Formula  Space group  Case  Theory  Remark  Result
Pb$_{2}$SiN$_{2}$Cl$_{2}$  C2/m, #12  -  DFT-PBE  -  electron effective mass m* 0.56 m_e
TaNbMo$_{2}$Co$_{8}$  P3m1, #156  uniaxial [1$\bar{1}$00] strain of +2%  DFT-PBE  -  electronic density of states near the Fermi level (within about 0.4 eV) 1.439 states/eV per atom; spin polarization near the Fermi level -10.62 %; maximum spin magnetic moment on a single atom 0.959 Bohr magnetons
Pb$_{3}$Ti$_{2}$SnO$_{9}$  P4mm, #99  (001)-plane biaxial strain: +1.5%, cell clamped out of plane  hybrid DFT (HSE06)  doubtful: it includes the strain energy of another functional's geometry  energy difference ΔE with respect to the unstrained lattice 6.617 meV atom⁻¹
Na$_{4}$V$_{5}$O$_{12}$  P$\bar{3}$, #147  -  DFT (r2SCAN)  -  maximum spin magnetic moment on a single atom 1.730 Bohr magnetons
ZrRu$_{3}$C  Pm$\bar{3}$m, #221  P = 2 GPa  PET-OMat-S (machine-learned potential)  -  minimum optical phonon frequency ω$_{min}$ at the Γ point (imaginary modes negative) 158.6 cm-1
alpha-Ti  -  -  DFT (r2SCAN)  -  electronic density of states near the Fermi level (within about 0.2 eV) 0.933 states/eV per atom; mean Fermi speed 3.114 10⁵ m/s
AuScF$_{4}$  Cmmm, #65  -  AM05  doubtful  hole effective mass (harmonic mean over directions) 2.221 m_e
ordered InCl$_{0.5}$I$_{0.5}$  Amm2, #38  biaxially strained by +2.4% in the (001) plane  rVV10  -  electron effective mass m* 0.28 m_e